Calculated properties

- the reaction Mo(CH2CHCH2)* + H* → Mo* + CH3CHCH2* on Mo(111): optB88-vdW//rev-vdW-DF2 (remark: the same calculation in rev-vdW-DF2 missed its lab check; the saddle is only one stage's, and another may be higher; DFT didn't follow the whole path; the saddle is mainly another motion than the bond's breaking) transition-state energy relative to the separately adsorbed reactants 1.19 eV
- Ru(OH)F₄* + H* -> RuF₄* + H₂O* on Ru (0001): rev-vdW-DF2 (remark: this method missed its lab check; the saddle is only one stage's, and another may be higher; DFT didn't follow the whole path) transition-state energy relative to the separately adsorbed reactants 1.20 eV